Simulation summary

TlAgNaPO4 [I-4] / LDA / calculated lowest direct bandgap 2.528 eV
CaSnTeO6 [P312] / r²SCAN / effective mass of electrons 0.42 m0
strontium iron bismuth oxide (SrFeBi2O6) [R3], +2% uniaxial strain along [0001] / B1WC / net magnetic moment μ 0.40 μB per atom
sulvanite copper niobium sulfide [P-43m] / MVS / calculated energy gap 1.90 eV